Simulation summary

| crystal | symmetry | method | result |
|---|---|---|---|
| barium silver bismuth oxide Ba$_3$AgBiO$_6$ | R-3c, no. 167 | r2SCAN | absolute value of the nuclear quadrupole coupling constant of oxygen 4.92 MHz; highest-frequency O NQR line 1.44 MHz |
| dysprosium nickel gallium selenide Dy$_3$NiGaSe$_7$ | P6$_3$, no. 173 | r2SCAN | absolute value of the nuclear quadrupole coupling constant of gallium 2.79 MHz; highest-frequency Ga NQR line 1.39 MHz |
| intermetallic Ti$_2$CuIn | I4/mmm, no. 139 | r2SCAN | absolute value of the nuclear quadrupole coupling constant of indium 15.5 MHz; highest-frequency In NQR line 2.58 MHz |
| NaCaMgFeSi$_4$O$_{12}$ | C2, no. 5 | r2SCAN+U | absolute value of the nuclear quadrupole coupling constant of calcium 4.65 MHz; highest-frequency Ca NQR line 0.964 MHz; V$_{zz}$(Mg) 0.24 ×10²¹ V/m²; quadrupole asymmetry parameter for magnesium 0.55; absolute value of the nuclear quadrupole coupling constant of magnesium 1.16 MHz; highest-frequency Mg NQR line 0.330 MHz |
| potassium calcium mercury fluoride K$_2$CaHgF$_6$ | P2$_1$/c, no. 14 | r2SCAN | absolute value of the nuclear quadrupole coupling constant of calcium 0.395 MHz; highest-frequency Ca NQR line 0.080 MHz |
| hafnium molybdenum iron boride Hf$_2$MoFe$_5$B$_2$ | P4/mbm, no. 127 | r2SCAN | absolute value of the nuclear quadrupole coupling constant of molybdenum 0.582 MHz; highest-frequency Mo NQR line 0.171 MHz; V$_{zz}$(B) -0.10 ×10²¹ V/m²; quadrupole asymmetry parameter for boron 0.81; absolute value of the nuclear quadrupole coupling constant of boron 0.100 MHz; highest-frequency B NQR line 0.055 MHz |
| niobium molybdenum sulfide NbMoS$_3$ | P2$_1$/m, no. 11 | r2SCAN | absolute value of the nuclear quadrupole coupling constant of molybdenum 5.02 MHz; highest-frequency Mo NQR line 1.50 MHz |
| intermetallic Mg$_2$Zn$_2$Al$_3$ | C2/m, no. 12 | r2SCAN | absolute value of the nuclear quadrupole coupling constant of zinc 3.11 MHz; highest-frequency Zn NQR line 0.924 MHz |
| CaFeCoGe2 | I-4m2 | r2SCAN | absolute value of the nuclear quadrupole coupling constant of germanium 34.8 MHz; highest-frequency Ge NQR line 5.68 MHz |
| intermetallic Ti$_2$VNi | P4/mmm, no. 123 | r2SCAN | absolute value of the nuclear quadrupole coupling constant of vanadium 4.87 MHz; highest-frequency V NQR line 1.04 MHz; V$_{zz}$(Ni) -2.16 ×10²¹ V/m²; quadrupole asymmetry parameter for nickel 0.00; absolute value of the nuclear quadrupole coupling constant of nickel 8.46 MHz; highest-frequency Ni NQR line 4.23 MHz |
| intermetallic Ti$_3$TaMn | C2/m, no. 12 | r2SCAN | absolute value of the nuclear quadrupole coupling constant of manganese 18.8 MHz; highest-frequency Mn NQR line 5.52 MHz |
| intermetallic Ca$_2$IrCuAl | Imm2, no. 44 | r2SCAN | absolute value of the nuclear quadrupole coupling constant of copper 44.3 MHz; highest-frequency Cu NQR line 23.0 MHz; V$_{zz}$(Al) 3.89 ×10²¹ V/m²; quadrupole asymmetry parameter for aluminum 0.57; absolute value of the nuclear quadrupole coupling constant of aluminum 13.8 MHz; highest-frequency Al NQR line 3.92 MHz |
| LiEu2RuO6 | P21/c | r2SCAN | absolute value of the nuclear quadrupole coupling constant of ruthenium 24.4 MHz; highest-frequency Ru NQR line 6.61 MHz |
| barium aluminum lead hydride BaAlPbH | P3m1, no. 156 | r2SCAN+rVV10 | absolute value of the nuclear quadrupole coupling constant of aluminum 0.546 MHz; highest-frequency Al NQR line 0.164 MHz; V$_{zz}$(Pb) -21.8 ×10²¹ V/m²; quadrupole asymmetry parameter for lead 0.00; V$_{zz}$(H) 0.55 ×10²¹ V/m²; quadrupole asymmetry parameter for hydrogen 0.00 |
| C16H19ClO2S | P-1 | r2SCAN+rVV10 | absolute value of the nuclear quadrupole coupling constant of chlorine 68.9 MHz; highest-frequency Cl NQR line 34.5 MHz |
| Ta2Fe5AlB2 | P4/mbm | r2SCAN | absolute value of the nuclear quadrupole coupling constant of aluminum 1.49 MHz; highest-frequency Al NQR line 0.446 MHz; V$_{zz}$(B) -0.14 ×10²¹ V/m²; quadrupole asymmetry parameter for boron 0.98; absolute value of the nuclear quadrupole coupling constant of boron 0.136 MHz; highest-frequency B NQR line 0.078 MHz |
| SrCa4Zn | P4/mmm | r2SCAN | absolute value of the nuclear quadrupole coupling constant of zinc 0.585 MHz; highest-frequency Zn NQR line 0.176 MHz |
| intermetallic Ba$_2$MgPd$_3$Sn$_4$ | P-4m2, no. 115 | r2SCAN | absolute value of the nuclear quadrupole coupling constant of magnesium 1.35 MHz; highest-frequency Mg NQR line 0.404 MHz |
| Ti4BBi2 | I4/mcm | r2SCAN | absolute value of the nuclear quadrupole coupling constant of boron 1.15 MHz; highest-frequency B NQR line 0.574 MHz; V$_{zz}$(Bi) -15.5 ×10²¹ V/m²; quadrupole asymmetry parameter for bismuth 0.13; absolute value of the nuclear quadrupole coupling constant of bismuth 159 MHz; highest-frequency Bi NQR line 26.4 MHz |
| C$_{10}$H$_{12}$Cl$_2$N$_2$ | P2$_1$/c, no. 14 | r2SCAN+rVV10 | absolute value of the nuclear quadrupole coupling constant of chlorine 4.67 MHz; highest-frequency Cl NQR line 2.35 MHz |
| NbNiAu | P-6m2 | r2SCAN | absolute value of the nuclear quadrupole coupling constant of nickel 10.2 MHz; highest-frequency Ni NQR line 5.08 MHz |
| SrCoGe2 | Cmcm | r2SCAN | absolute value of the nuclear quadrupole coupling constant of cobalt 14.6 MHz; highest-frequency Co NQR line 3.13 MHz |
| Ba$_2$Ca$_2$SbAsO | I4mm, no. 107 | r2SCAN+rVV10 | absolute value of the nuclear quadrupole coupling constant of antimony 33.6 MHz; highest-frequency Sb NQR line 10.1 MHz; V$_{zz}$(As) 0.65 ×10²¹ V/m²; quadrupole asymmetry parameter for arsenic 0.00; absolute value of the nuclear quadrupole coupling constant of arsenic 4.87 MHz; highest-frequency As NQR line 2.44 MHz |
| nickel palladium boride NiPdB | P2$_1$/m, no. 11 | r2SCAN | absolute value of the nuclear quadrupole coupling constant of palladium 63.7 MHz; highest-frequency Pd NQR line 18.3 MHz; V$_{zz}$(B) 0.50 ×10²¹ V/m²; quadrupole asymmetry parameter for boron 0.68; absolute value of the nuclear quadrupole coupling constant of boron 0.493 MHz; highest-frequency B NQR line 0.265 MHz |